DFT results

- bare Mo(110) slab, C atom (in CO; bonded to O, and to 3 Mo of the surface) of the adsorbed product of the step W(CO)6 → W(CO)5* + CO*, coverage 0.89 per nm²: RPBE ΔSCF on r2SCAN+rVV10 geometries (remark: its lab check passed, but had no case like this; the product may have lower forms) core-level C 1s binding energy (from the Fermi level, calibrated to one measured line) 284.51 eV